First-principles data

HISS gives the (010) surface of Sn2Si5C (Cm) (3.9 Å film) (remark: doubtful: this k-mesh is coarse for a metal) an electron affinity of 4.14 eV.

DFT (r2SCAN) predicts that a (110)-oriented Pd₃VTi₄ surface (No. 123) (4.1-Å-thick slab) has a work function of 4.00 eV.

PET-OMat-S (machine-learned potential) predicts that Ge_Al in Al₂ZrSc₉ (No. 123) (site fraction 1/4) has a substitution energy of -0.64 eV.

DFT (PBEsol) predicts that Ni₃BaP₂ (No. 12) has an energy of formation of -0.75 eV/atom.

DFT (PBEsol) gives Re substituting for Ge in FeGe2 (I4/mcm) (1 in 16) a density of states within about 0.4 eV of the Fermi level of 0.650 states/eV per atom, a spin polarisation near the Fermi level of -25.41 %, a net spin moment of the cell of 7.655 μB and a largest spin moment on one atom of 1.303 μB.

DFT (r2SCAN) gives V_P (q = 0) in Al₂SrP₂ (No. 194) (40-atom supercell) (remark: doubtful: the moment doesn't fit the electron count, so bands are partly filled on this k-mesh) a theoretical gap between filled and empty levels of 0.000 eV.

DFT (LDA) predicts that Ge_Bi (site 3 of 4) in BiBr (No. 2) (site fraction 1/16) (remark: doubtful: it includes the strain energy of another functional's geometry) has a substitution energy of 1.23 eV.

hybrid DFT (HSE06) gives Si_C in 211 MAX phase AlTa₂C (site fraction 1/8) a density of states within about 0.4 eV of the Fermi level of 0.275 states/eV per atom.